We ran r2SCAN on a Ga atom (neighbours O at 1.82, 1.86, 1.88 and 1.90 Å; nearest metal Zn at 3.09 Å) in amorphous InGaZnO4 (cooled at 270 K/ps) (defect-free, quenched sample 8) (remark: not checked against measurements; a learned potential made the glass) and found that its initial-state Ga 1s binding-energy shift (relative to its element's mean in the defect-free film) is 0.07 eV.

We ran r2SCAN on a Ga atom (bonded to 4 O; 3.42 Å from the defect) at an O vacancy (charge +2; the missing O was bonded to 2 In and 2 Zn; nearest metals Zn at 2.0 Å, In at 2.4 Å, In at 2.4 Å, Zn at 3.0 Å and Ga at 3.4 Å) in amorphous In-Ga-Zn-O (In:Ga:Zn = 1:1:2) (remark: not checked against measurements; a learned potential made the glass; includes a lasting rearrangement of the glass; without the cell's charged background, about 0.2 eV higher per unit of positive charge; with the core hole its sign may differ) and found that its initial-state Ga 1s binding-energy shift (relative to its element's mean in the defect-free film) is -0.06 eV and its initial-state Ga 1s binding-energy shift (relative to the same atom without the defect) is 0.39 eV.